Task: estimate the DFT-r2SCAN result for In4As3P [P-43m].
Answer: mixing enthalpy with respect to F-43m InAs and F-43m InP 4.020 meV atom⁻¹